DFT results

r2SCAN run on Ta2MoN3 (P-6m2), neutral nitrogen vacancy defect (next to 6 Ta), supercell size: 24 atoms finished: density of states within about 0.4 eV of the Fermi level = 0.368 states/eV per atom
r2SCAN run on Y5S7 (C2/m), Br substituting for S (site 2 of 4), 1 in 21 finished: density of states within about 0.4 eV of the Fermi level = 0.237 states/eV per atom
LAK run on HfSnSe2Te2 (P3m1), Sb substituting for Te (next to 3 Hf), 1 in 8 finished: density of states within about 0.4 eV of the Fermi level = 0.258 states/eV per atom
optB88-vdW+U run on GdPt2Si2 (P4/nmm) finished: density of states within about 0.4 eV of the Fermi level = 0.448 states/eV per atom, spin polarisation near the Fermi level = -0.54 %, largest spin moment on one atom = 6.907 μB
r2SCAN run on CaAu2Zn2Ga2 (R-3m), aluminum atom occupying a zinc lattice site, 1 of 8 replaced finished: density of states within about 0.4 eV of the Fermi level = 0.350 states/eV per atom
optB88-vdW run on Hf2Sb (I4/mmm), bismuth atom occupying an antimony lattice site, 1 of 16 replaced finished: density of states within about 0.4 eV of the Fermi level = 0.700 states/eV per atom
SG4 run on TaPt (P4/nmm) finished: density of states within about 0.4 eV of the Fermi level = 0.497 states/eV per atom
PBEsol run on Sr3In8Sn3 (C2/m), neutral tin vacancy defect (12-fold site), supercell size: 28 atoms finished: density of states within about 0.4 eV of the Fermi level = 0.415 states/eV per atom
LDA run on AuAg15In4 (P4/mmm) finished: density of states within about 0.4 eV of the Fermi level = 0.307 states/eV per atom
PBEsol run on TaWMo2Ru2Pt2 (Cmmm) finished: density of states within about 0.4 eV of the Fermi level = 0.661 states/eV per atom, energy of mixing from WMoRuPt and TaMoRuPt in the Pmmm structure = -2.465 meV/atom
r2SCAN run on Ta2MoCo8Ni (P3m1), neutral tantalum vacancy defect (next to 10 Co, 3 Ni and 3 Ta), supercell size: 36 atoms finished: density of states within about 0.4 eV of the Fermi level = 1.037 states/eV per atom, spin polarisation near the Fermi level = -29.04 %, net spin moment of the cell = 41.61 μB, largest spin moment on one atom = 2.088 μB
AM05 run on Ni6BSi2 (P31m), neutral silicon vacancy defect, supercell size: 27 atoms finished: density of states within about 0.4 eV of the Fermi level = 0.671 states/eV per atom
PBEsol run on Nb2TaMo6 (C2/m) finished: density of states within about 0.4 eV of the Fermi level = 0.535 states/eV per atom
r2SCAN run on PdAuAgIn (I-4m2) finished: density of states within about 0.4 eV of the Fermi level = 0.344 states/eV per atom, shear modulus (Hill average) = 25.37 GPa, Young's modulus (Hill average) = 71.44 GPa, elastic constant C11 = 152.8 GPa, elastic constant C12 = 105.0 GPa, elastic constant C13 = 126.0 GPa
OFR2 run on RhZn2Al6 (P31m) finished: density of states within about 0.4 eV of the Fermi level = 0.351 states/eV per atom
HSE06 run on TiTa (P4/mmm), neutral titanium-on-tantalum antisite (8-fold site), supercell size: 32 atoms finished: density of states within about 0.4 eV of the Fermi level = 1.259 states/eV per atom
PBEsol run on Sc6Al2CO (Fm-3m) finished: density of states within about 0.4 eV of the Fermi level = 0.454 states/eV per atom
HSE06 run on CuMn2Ge2 (Pmma), neutral carbon at an interstitial site, supercell size: 30 atoms finished: density of states within about 0.4 eV of the Fermi level = 0.313 states/eV per atom, spin polarisation near the Fermi level = -12.96 %, net spin moment of the cell = 39.12 μB, largest spin moment on one atom = 3.709 μB
optB88-vdW run on PdAu3In (C2/c), Hg substituting for In, 1 in 6 finished: density of states within about 0.4 eV of the Fermi level = 0.288 states/eV per atom
r2SCAN run on Sr5Au2Ag (Fmmm) finished: density of states within about 0.4 eV of the Fermi level = 0.626 states/eV per atom
r2SCAN run on Nb5Te4 (I4/m), nitrogen atom occupying a tellurium lattice site, 1 of 12 replaced finished: density of states within about 0.4 eV of the Fermi level = 0.543 states/eV per atom
PBEsol run on Mg2Y3In (P-3m1), cadmium atom occupying an indium lattice site, 25% Cd substitution finished: density of states within about 0.4 eV of the Fermi level = 0.901 states/eV per atom
r2SCAN run on L10 NiPt (P4/mmm), silver atom occupying a nickel lattice site, 6.25% Ag substitution finished: density of states within about 0.4 eV of the Fermi level = 1.001 states/eV per atom, spin polarisation near the Fermi level = -59.33 %, net spin moment of the cell = 19.89 μB, largest spin moment on one atom = 1.027 μB
PBEsol run on Ag4GaSn (C2/m), neutral silver vacancy defect (next to 7 Ag, 1 Ga and 4 Sn), supercell size: 24 atoms finished: density of states within about 0.4 eV of the Fermi level = 0.285 states/eV per atom